DFT results

Compound & Symmetry & Case & Functional & Remark & Result \\
\hline
ordered Cd0.75Hg0.25TlCl & I-42m & - & hybrid DFT (HSE06) & - & calculated bandgap 0.00 eV \\
PbCa3Sr3S8 & R-3m & - & SevenNet-0 (machine-learned potential) & - & elastic modulus C44 24.14 GPa; Poisson's ratio from the Hill-averaged bulk and shear moduli 0.285; longitudinal wave speed cL in a polycrystal 4.471 km s⁻¹; isotropic aggregate VS 2.450 km s⁻¹; ΘD (elastic) 270.9 K \\
ordered MgSn0.5Si0.5N2 & I-42m & - & DFT (PBEsol) & without LO-TO splitting & highest optical phonon frequency at Γ 775 cm⁻¹ \\
ordered Sn0.25Ge0.75 & P-4m2 & +0.5% (001) biaxial strain & TPSS & - & mean atomic volume 26.8 Å³ per atom \\
AlInMgSe2S2 & C2 & - & optB88-vdW & - & direction-averaged hole mass mh (harmonic mean) 1.131 m_e \\
SnPt5Si & P4/mmm & - & DFT (r2SCAN) & - & resistivity ρ at 300 K 17.9 μΩ cm \\
CoSb2-type iridium dinitride & - & +1.2% (010) biaxial strain & DFT (r2SCAN) & - & calculated direct band gap 1.019 eV \\
LuH2I & R-3m & - & optPBE-vdW & - & softest optical mode frequency at q = 0 (negative if unstable) 35.61 cm⁻¹ \\